When SiBr2Cl in C2/m (under an applied pressure of 2 GPa) is calculated with G0W0+BSE, the binding energy Eb of the lowest-energy direct exciton is 1.258 eV, the E_opt (first bright exciton) is 5.720 eV and the index of refraction at 589 nm (excitons included) is 1.900.
When SrSnSO6 in P312 is calculated with HSE06+BSE, the binding energy Eb of the lowest-energy direct exciton is 0.858 eV and the index of refraction at 589 nm (excitons included) is 1.855.